DFT results

Calculations on Au1 In1 Zr1 (F-43m) with vdW-DF3-opt2 yield a calculated smallest valence-to-conduction band gap at the same k-point of 0.467 eV.

With GLLB-SC, we obtain for Ca1 Mg1 Se2 (R-3m) a CBM effective mass of 0.42 m0.